Simulation summary

Calculations on a (14-50) slab of Cs12BaI14 (#148) with DFT-r2SCAN yield an ionization energy of 5.3 eV.

In the lab, Rb2Te (phase not stated) shows an ionisation energy of 3.7 eV (photoemission threshold). With r²SCAN+rVV10, we obtain for a (111) slab of antifluorite rubidium telluride an ionization energy of 3.4 eV.

With DFT-r2SCAN, we obtain for a (103) slab of Zr2TiO6 (#141) an ionization energy of 6.8 eV.

With DFT-r2SCAN, we obtain for a (132) slab of rubidium metaphosphate (RbPO3) (#63) an ionization energy of 5.0 eV.